Al2Pt4ScY [P-6m2] by WC → density of states within about 0.2 eV of the Fermi level 0.533 states/eV per atom
Cu2MgPt [P4/mmm] by HISS → density of states within about 0.2 eV of the Fermi level 0.174 states/eV per atom, mean Fermi velocity 10.41 10⁵ m/s